Crystal	Symmetry	Theory	Result
RbNaZnO$_{2}$	C2/m, monoclinic	r2SCAN meta-GGA	maximum zone-centre phonon frequency ω$_{max}$ of the modelled cell 531.5 1/cm
Al2B4AsP3Sb2	Cm	HSE06 hybrid DFT	maximum zone-centre phonon frequency ω$_{max}$ of the modelled cell 720.2 1/cm; ΔE$_{mix}$ vs. P3m1 AlB$_{2}$P$_{2}$Sb and P3m1 AlB$_{2}$As$_{2}$Sb -24.87 meV/atom